Computed values

HSE06 hybrid DFT run on cesium thallium lead sulfide CsTlPbS2 (C2/m, no. 12) finished: calculated min. direct gap = 2.24 eV, calculated E_g^SOC = 1.52 eV, calculated lowest direct bandgap including spin-orbit interaction = 2.02 eV
r2SCAN+rVV10 run on cesium barium mercury antimonide Cs2BaHgSb2 (Pmc21, no. 26) finished: calculated min. direct gap = 0.27 eV, calculated E_g^SOC = 0.14 eV
HSE06 hybrid DFT run on CaPdF6 (R-3m) finished: calculated min. direct gap = 4.29 eV, calculated E_g^SOC = 4.14 eV
GW (G0W0 from r2SCAN) run on lead zirconate (Cm, no. 8) finished: calculated min. direct gap = 4.02 eV, renormalisation factor Z at the valence-band maximum = 0.77, QP weight at the CBM = 0.83, calculated E_g^SOC = 3.77 eV, calculated lowest direct bandgap including spin-orbit interaction = 3.77 eV
r2SCAN meta-GGA run on gallium vanadium molybdenum sulfide Ga3V8Mo4S24 (P1, no. 1) finished: calculated min. direct gap = 0.45 eV
HSE06 hybrid DFT run on NaGaSn2Br6 (R3) finished: calculated min. direct gap = 3.07 eV, calculated E_g^SOC = 2.81 eV, calculated lowest direct bandgap including spin-orbit interaction = 2.83 eV
r2SCAN meta-GGA run on Na4(AsO4)(OH) (Pnma, no. 62) finished: calculated min. direct gap = 4.36 eV
HSE06 hybrid DFT run on magnesium beryllium hydride MgBe2H6 (Ibam, no. 72) finished: calculated min. direct gap = 6.28 eV, calculated E_g^SOC = 6.28 eV
HSE06 hybrid DFT run on gold iridium sulfide AuIrS2 (C2/c, no. 15) finished: calculated min. direct gap = 1.58 eV, calculated E_g^SOC = 1.45 eV, calculated lowest direct bandgap including spin-orbit interaction = 1.56 eV
r2SCAN+rVV10 run on SeF (P1, no. 1) finished: calculated min. direct gap = 1.63 eV
HSE06 hybrid DFT run on K2EuF6 (Immm) finished: calculated min. direct gap = 1.12 eV
HSE06 hybrid DFT run on cesium hexafluorozirconate (P-3m1, no. 164) finished: calculated min. direct gap = 9.22 eV, calculated E_g^SOC = 9.18 eV
HSE06 hybrid DFT run on CaFeOS (P63mc, no. 186) finished: calculated min. direct gap = 3.00 eV
HSE06 hybrid DFT run on rubidium lithium bismuth antimonide Rb2Li4BiSb (Pmm2, no. 25) finished: calculated min. direct gap = 1.07 eV, calculated E_g^SOC = 0.86 eV, calculated lowest direct bandgap including spin-orbit interaction = 0.86 eV
r2SCAN+U run on lithium silver manganese chloride LiAgMnCl6 (P-31c, no. 163) finished: calculated min. direct gap = 0.30 eV
HSE06 hybrid DFT run on CsRbCO3 (C2/c, no. 15) finished: calculated min. direct gap = 5.52 eV, calculated E_g^SOC = 5.53 eV
HSE06 hybrid DFT run on wurtzite cobalt(II) oxide finished: calculated min. direct gap = 2.22 eV
HSE06 hybrid DFT run on Nb2SbO7F (Cmmm, no. 65) finished: calculated min. direct gap = 3.79 eV, calculated E_g^SOC = 3.17 eV, calculated lowest direct bandgap including spin-orbit interaction = 3.79 eV
HSE06 hybrid DFT run on NiTeO4 (P21/c, no. 14) finished: calculated min. direct gap = 2.69 eV, calculated E_g^SOC = 2.68 eV
HSE06 hybrid DFT run on Rb2C6O4Br2·2H2O (P21/c, no. 14) finished: calculated min. direct gap = 2.34 eV, calculated E_g^SOC = 2.30 eV
HSE06 hybrid DFT run on CoGaCr2O6 (R3) finished: calculated min. direct gap = 3.60 eV
HSE06 hybrid DFT run on C13H12BrF3O2 (P21, no. 4) finished: calculated min. direct gap = 4.13 eV, calculated E_g^SOC = 4.10 eV
HSE06 hybrid DFT run on RbNbTeO6 (Imma) finished: calculated min. direct gap = 4.41 eV, calculated E_g^SOC = 4.09 eV, calculated lowest direct bandgap including spin-orbit interaction = 4.41 eV
HSE06 hybrid DFT run on RbKSb2S4 (C2, no. 5) finished: calculated min. direct gap = 2.40 eV, calculated E_g^SOC = 2.26 eV, calculated lowest direct bandgap including spin-orbit interaction = 2.26 eV